crystal  system  functional  remark  ¹⁷O C_Q [MHz]  quadrupolar asymmetry
am-InGaZnO4  O atom (bonded to 4 In; 3.55 Å from the defect) at an O vacancy (charge 0; the missing O was bonded to 2 In and 2 Zn; nearest metals In at 1.7 Å, Zn at 1.8 Å, In at 2.4 Å, Ga at 3.0 Å and Zn at 3.5 Å)  r2SCAN  such values missed their lab check; a learned potential made the glass; includes a lasting rearrangement of the glass  -2.47  0.73